compound  symmetry  system  theory  remark  net unpaired spin inside the atomic Voronoi polyhedron [electrons]
baddeleyite (zirconium(IV) oxide)  -  H_i–Sc_Zr center, charge -1, spin 1/2, about C1 symmetry, nucleus: Sc with 7 O at 2.09 to 2.23 Å and 1 H at 2.27 Å, part of the defect, 4.18 Å from the atom with the most spin  DD-PBE0 on HSE06 geometries  this charge is never the stable one  0.006
cubic yttrium sesquioxide  Ia-3  Zr_Y–Al_Y center, charge 0, spin 1/2, on the Y site with 6 O at a mean 2.28 Å and the Y site with 6 O at a mean 2.28 Å, about C1 symmetry, nucleus: Y with 6 O at 2.24 to 2.39 Å, 3.84 Å from the atom with the most spin  DD-PBE0 on HSE06 geometries  -  0.115
ordered Hf0.5Zr0.5O2  Pc  W_Hf–Si_Hf center, polar orthorhombic phase, Hf and Zr in alternate (001) planes, charge +1, spin 1/2, about C1 symmetry, nucleus: Zr with 7 O at 2.05 to 2.26 Å, 3.38 Å from the atom with the most spin  r2SCAN on HSE06 geometries  -  0.007
rutile tin(IV) oxide  P4_2/mnm  Sb_Sn–In_Sn center, charge +1, spin 1/2, about Cs symmetry, nucleus: Sn with 6 O at 2.01 to 2.17 Å, 2.17 Å from the atom with the most spin  r2SCAN on HSE06 geometries  -  -0.007
cubic diamond (carbon)  -  V_C–Ge_C center, charge -1, spin 1/2, about C2h symmetry, nucleus: C with 4 C at 1.52 to 1.56 Å, 1.52 Å from the atom with the most spin, mean of 4 alike  r2SCAN on HSE06 geometries  -  0.005
baddeleyite-type hafnium(IV) oxide  -  Lu_Hf center, charge +1, spin 1, about C1 symmetry, nucleus: Hf with 7 O at 2.04 to 2.23 Å, 2.14 Å from the atom with the most spin  r2SCAN on HSE06 geometries  a lower, rearranged state exists  -0.015
alpha-aluminum(III) oxide  -  Tc_Al center, charge +2, spin 1, about C1 symmetry, nucleus: O with 1 Tc at 1.87 Å and 3 Al at 1.91 to 2.11 Å, 1.87 Å from the atom with the most spin  r2SCAN on HSE06 geometries  -  0.082
4H-carborundum  P6_3mc  Be_C center, 4H polytype, charge -1, spin 1/2, on the quasi-cubic site of C, about Cs symmetry, nucleus: Si with 4 C at 1.86 to 1.90 Å, 4.81 Å from the atom with the most spin, mean of 2 alike  PBEsol on HSE06 geometries  -  0.006